{"compound": "dimer-reconstructed Si(100)-(2×1) surface with each dimer atom capped by one H", "system": "etch step (*Si)2(*SiH)SiH + NH3(g) → (*Si)2SiH(NH2) + *SiH2 (NH3 breaking the Si-Si dimer bond), 1.18 nm² supercell", "method": "r²SCAN+rVV10", "Si-N distance at the transition state (a bond that the reaction forms) [Å]": 1.94, "Si-H distance at the transition state (a bond that the reaction forms) [Å]": 2.53, "N-H distance at the transition state (a bond that the reaction breaks) [Å]": 1.03, "Si-Si distance at the transition state (a bond that the reaction breaks) [Å]": 3.12, "lower bound on the transition state's imaginary frequency [cm-1]": 145}
{"compound": "clean AlN(11-20)", "system": "reaction SiH4(g) → SiH3* + H* (dissociative adsorption; SiH3 goes to the N atom and H to the Al atom) at two bonded surface atoms (bare Al and bare N), 1.07 nm² cell", "method": "r²SCAN+rVV10", "Si-N distance at the transition state (a bond that the reaction forms) [Å]": 1.90, "H-Al distance at the transition state (a bond that the reaction forms) [Å]": 2.92, "Si-H distance at the transition state (a bond that the reaction breaks) [Å]": 1.51, "lower bound on the transition state's imaginary frequency [cm-1]": 269}